With r2SCAN+rVV10 shifted to the HSE06 gap, we obtain for C18H16Cl2N2O10 (P-1, No. 2) a refractive index in the long-wavelength limit of 1.75, an ion-clamped dielectric constant of 3.07, a real refractive index (589 nm) of 1.80, an optical birefringence (λ → ∞) of 0.372, a refractive-index anisotropy at 589 nm of 0.419 and a V-number of 19.

With r2SCAN shifted to the HSE06 gap, we obtain for ordered KLiSe0.5S0.5 (P4mm, No. 99) a refractive index in the long-wavelength limit of 1.93, an ion-clamped dielectric constant of 3.72, a real refractive index (589 nm) of 2.00, an optical birefringence (λ → ∞) of 0.015, a refractive-index anisotropy at 589 nm of 0.020 and a V-number of 19.

With r2SCAN shifted to the HSE06 gap, we obtain for CsRbHfO3 (Cmcm, No. 63) a refractive index in the long-wavelength limit of 1.76, an ion-clamped dielectric constant of 3.09, a real refractive index (589 nm) of 1.78, an optical birefringence (λ → ∞) of 0.053, a refractive-index anisotropy at 589 nm of 0.055 and a V-number of 43.

Calculations on NaZnCrCl6 (P-31c, No. 163) with r2SCAN+U shifted to the HSE06 gap yield a refractive index in the long-wavelength limit of 1.82, an ion-clamped dielectric constant of 3.32, a real refractive index (589 nm) of 1.86, an optical birefringence (λ → ∞) of 0.038, a refractive-index anisotropy at 589 nm of 0.044 and a V-number of 27.